First-principles data

TaRhNi₄ (space group F4̄3m, cubic), (001)-plane biaxial strain: -1.5% by BLYP → calculated band gap Eg 0.00 eV
KSbS (space group P2₁/m, monoclinic) by HSE12s → calculated band gap Eg 0.98 eV
CuC₄N₃ (space group Ima2, orthorhombic), fixed AgC₄N₃ cell by sX-LDA → calculated band gap Eg 4.41 eV
In₅GaAl₂O₁₂ (space group P1, triclinic), (100)-plane biaxial strain: +3% by PBEsol → calculated band gap Eg 1.51 eV
Ti₂MoRu (space group Fm3̄m, cubic) by PBEsol → calculated band gap Eg 0.00 eV
PtAu2 (space group C2/m), +2.4% uniaxial strain along [100] by HSE06 → calculated band gap Eg 0.00 eV
AlBN₂ (space group R3m, rhombohedral), +1.5% [11̄00]/[0001] shear strain by HSE06 → calculated band gap Eg 4.15 eV
B₃As₂Sb (space group Imm2, orthorhombic) by r2SCAN → calculated band gap Eg 0.98 eV
NS (space group P2₁/c, monoclinic), at p = 1.5 GPa by HSE06+D3 (remark: doubtful: a label or description may not fit the structure that was computed) → calculated band gap Eg 3.14 eV
MnCo₂Sn (space group Fm3̄m, cubic), +1.12% [110]/[001] shear strain by HSE06 → calculated band gap Eg 0.00 eV
ScAlTe₃ (space group P2₁/m, monoclinic) by r2SCAN → calculated band gap Eg 1.37 eV
Rb2LiYCl6 (space group Fm-3m) by WC → calculated band gap Eg 4.89 eV
Al2TeSe4 (space group I4/m), +1% biaxial strain in the (001) plane by HSE06 → calculated band gap Eg 2.23 eV
Ag₃AuC₄N₄S₄ (space group Pm, monoclinic) by HSE06 → calculated band gap Eg 2.89 eV
CaPdAlSi₂ (space group I4̄m2, tetragonal), (100)-plane biaxial strain: +2.4% by HSE06 → calculated band gap Eg 0.00 eV
L12 PtAu₃ by HSE12s → calculated band gap Eg 0.00 eV
Pt₃Au₂Cu (space group P3̄m1, trigonal), -0.5% uniaxial deformation along [11̄00] by LDA → calculated band gap Eg 0.00 eV
Ba₂Au₂Sn (space group Immm, orthorhombic), (100)-plane biaxial strain: -3% by r2SCAN → calculated band gap Eg 0.00 eV
Y2MoO6 (space group I-42m) by PBEsol → calculated band gap Eg 3.56 eV
CaCo₂SiSb (space group I4mm, tetragonal), (001)-plane biaxial strain: -1.2% by PBEsol → calculated band gap Eg 0.00 eV
Sn₂ZrS₄Se₂ (space group P3m1, trigonal) by HSE12 → calculated band gap Eg 1.50 eV
MgGa (space group R-3m) by LDA → calculated band gap Eg 0.00 eV
L12 Pt₃Ag by MN12-L → calculated band gap Eg 0.00 eV
Cd₂SnS₂Te (space group P3m1, trigonal) by HSE06 → calculated band gap Eg 1.05 eV